Calculations on a (010) slab of PtNiCu2 in C2/m (7.9 Å film) with GGA-PBEsol yield a work function Φ of 4.80 eV.

Calculations on In substituting for Pd in PdAu in R-3m (1 in 16) with GGA-PBE (remark: doubtful) yield an energy of substitution of -1.24 eV.

With GGA-PBEsol, we obtain for 4H-ZnS (under +1.6% of biaxial strain in the (0001) plane) a theoretical widest gap in the density of states around E_F of 1.990 eV and a theoretical energy separation between the highest filled and lowest empty states of 1.990 eV. In the lab, unstrained ZnS (4H, P63mc) shows a band gap of 3.85 eV.

With BLYP, we obtain for the Fe_{Sn} defect in SnSeO4 in Pnma (1 in 4) (remark: doubtful: it includes the strain energy of another functional's geometry) an energy of substitution of 1.01 eV.

Calculations on Mg3CdO4 in Pm-3m with PBE+D3 yield a Voigt–Reuss–Hill shear modulus of 85.87 GPa, an E_VRH of 213.0 GPa, a formation energy referenced to the Fm-3m phases of MgO and CdO of 127.4 meV/atom, an isotropic Poisson ratio (VRH) of 0.240, a longitudinal wave speed c_L in a polycrystal of 7.292 km/s and an aggregate shear-wave velocity V_S of 4.263 km/s.

With MACE-MPA-0 (machine-learned potential), we obtain for Si8GeC5Sn2 in Cm a heat of formation of 0.40 eV per atom.

With PBE+D3(BJ), we obtain for a free-standing 2D crystal of MoSeTe in R3m (1 layer) an energy of cleavage of 0.60 J m-2.

With GGA-PBE, we obtain for VMoCo2Si2 in P-4m2 a formation energy referenced to the F-43m phases of VCoSi and MoCoSi of -4.896 meV/atom.

With r²SCAN, we obtain for a (11-20) slab of CdMgTe2 in P3m1 (6.9 Å film) an ionization potential of 5.88 eV.

With PET-OMAD-S (machine-learned potential), we obtain for a (101) slab of RhPb2 in I4/mcm (8.8 Å film) a γ_surf of 0.66 J m-2.

Calculations on a (010)-oriented film of ZrNi (about 15 Å thick, with Ti for the outermost Zr) with GGA-PBEsol yield a theoretical electronic band gap of 0.00 eV.

With r²SCAN, we obtain for the Cu_{i}^0 defect in TaWSi2C4 in P3m1 (32-atom cell) a mean density of states in a window of roughly ±0.4 eV centred on E_F of 0.279 states/eV per atom.